{"compound": "LuP2O2N3", "space_group": "P2_1/c, no. 14", "method": "DFT-r2SCAN", "density ρ [g/cc]": 5.41, "E_compound − E_competing phases [meV atom⁻¹]": 56, "cohesion energy [eV/atom]": 5.69}
{"compound": "BiMg2VO6", "space_group": "Cmcm", "method": "DFT-r2SCAN", "density ρ [g/cc]": 5.07, "E_compound − E_competing phases [meV atom⁻¹]": 6, "cohesion energy [eV/atom]": 5.22, "measured": "density = 5.093 g/cm³ (single crystal, calculated from X-ray cell, single-crystal X-ray diffraction)"}
{"compound": "ordered Sn0.5Ge0.5Te", "space_group": "R3m, no. 160", "method": "DFT-r2SCAN", "density ρ [g/cc]": 6.08, "E_compound − E_competing phases [meV atom⁻¹]": 32, "cohesion energy [eV/atom]": 3.04}
{"compound": "WNi3P12", "space_group": "R-3, no. 148", "method": "DFT-r2SCAN", "density ρ [g/cc]": 4.87, "E_compound − E_competing phases [meV atom⁻¹]": 93, "cohesion energy [eV/atom]": 4.16, "DOS at the Fermi level [per eV per atom]": 0.32}
{"compound": "K2CeHgF8", "space_group": "P4/n, no. 85", "method": "DFT-r2SCAN", "density ρ [g/cc]": 4.89, "E_compound − E_competing phases [meV atom⁻¹]": 23, "cohesion energy [eV/atom]": 4.21}
{"compound": "MgBeSe2", "space_group": "I-42d", "method": "r2SCAN+rVV10", "density ρ [g/cc]": 3.76, "E_compound − E_competing phases [meV atom⁻¹]": 53, "cohesion energy [eV/atom]": 3.93}
{"compound": "KGd(CO3)2", "space_group": "C2/c, no. 15", "method": "DFT-r2SCAN", "density ρ [g/cc]": 3.87, "E_compound − E_competing phases [meV atom⁻¹]": 73, "cohesion energy [eV/atom]": 5.93}
{"compound": "Nd6Mg23", "space_group": "Fm-3m, no. 225", "method": "DFT-r2SCAN", "density ρ [g/cc]": 3.16, "E_compound − E_competing phases [meV atom⁻¹]": 24, "DOS at the Fermi level [per eV per atom]": 0.68}
{"compound": "La31SnO32Se8S16", "space_group": "Pmm2, no. 25", "method": "DFT-r2SCAN", "density ρ [g/cc]": 5.61, "E_compound − E_competing phases [meV atom⁻¹]": 19, "cohesion energy [eV/atom]": 6.29}
{"compound": "NiZn3", "space_group": "Pm-3m, no. 221", "method": "DFT-r2SCAN", "density ρ [g/cc]": 8.42, "E_compound − E_competing phases [meV atom⁻¹]": 43, "cohesion energy [eV/atom]": 2.43, "DOS at the Fermi level [per eV per atom]": 0.34}
{"compound": "CsNi20N4", "space_group": "Cmmm, no. 65", "method": "DFT-r2SCAN", "density ρ [g/cc]": 6.93, "E_compound − E_competing phases [meV atom⁻¹]": 80, "cohesion energy [eV/atom]": 4.47, "DOS at the Fermi level [per eV per atom]": 0.59}
{"compound": "Hf2BBi2", "space_group": "P-3m1, no. 164", "method": "DFT-r2SCAN", "density ρ [g/cc]": 10.94, "E_compound − E_competing phases [meV atom⁻¹]": 13, "cohesion energy [eV/atom]": 5.16, "DOS at the Fermi level [per eV per atom]": 0.27}
{"compound": "TiMo2Al5Si", "space_group": "C2, no. 5", "method": "DFT-r2SCAN", "density ρ [g/cc]": 4.92, "E_compound − E_competing phases [meV atom⁻¹]": 191, "cohesion energy [eV/atom]": 4.56, "DOS at the Fermi level [per eV per atom]": 0.55}
{"compound": "Au2SiSe3", "space_group": "Cc", "method": "DFT-PBEsol", "density ρ [g/cc]": 7.93, "E_compound − E_competing phases [meV atom⁻¹]": 89}
{"compound": "MgTiPt2", "space_group": "Fm-3m", "method": "DFT-r2SCAN", "density ρ [g/cc]": 12.28, "E_compound − E_competing phases [meV atom⁻¹]": 49, "cohesion energy [eV/atom]": 5.36, "DOS at the Fermi level [per eV per atom]": 0.63}
{"compound": "ordered Mg0.5Cd0.5Te", "space_group": "Pna2_1, no. 33", "method": "r2SCAN+rVV10", "density ρ [g/cc]": 4.79, "E_compound − E_competing phases [meV atom⁻¹]": 4, "cohesion energy [eV/atom]": 2.81}